First-principles data

According to r2SCAN, VRh2Zn (Fm-3m) has a shortest Rh–Zn distance of 2.59 Å and a shortest V–Rh distance of 2.59 Å. According to r2SCAN, Mg2Zn11 (#200) has an unscreened Drude ħω_p of 4.20 eV, a lowest volume plasmon energy E_p of 12.42 eV, a −ε′/ε″ (633 nm) of 0.30, a solar absorptance of an opaque sample of 26 %, a light transmittance τ_v of a 10 nm layer of 6 % and an absorptive part ε_2 of the interband dielectric function averaged from 800 to 2500 nm of 70. According to r2SCAN, Hf2CoRh (Fm-3m) has an absolute value of the spin moment μ_S at the Co site (SOC included) of 1.57 μB and an absolute value of the spin moment μ_S at the Rh site (SOC included) of 0.24 μB. At the HSE06 level, C13H13N5O6 (#2) shows a theoretical band gap E_g of 3.07 eV.